DFT results

When Pt2Al3 [P-3m1] (stoichiometric crystal) is calculated with PBEsol + transition-state theory with r2SCAN vibrations (remark: the same calculation in r2SCAN missed its lab check on diffusion in compounds; a lower path may exist), the Arrhenius activation energy of the basal-plane mass-transport diffusion coefficient of Pt (not the tracer coefficient) at 300 °C is 3.40 eV, the common logarithm of the basal-plane net-transport diffusivity (not the tracer value) of platinum in cm²/s at 100 °C is -46.6, the common logarithm of the basal-plane net-transport diffusivity (not the tracer value) of platinum in cm²/s at 300 °C is -30.5 and the common logarithm of the basal-plane net-transport diffusivity (not the tracer value) of platinum in cm²/s at 400 °C is -26.1.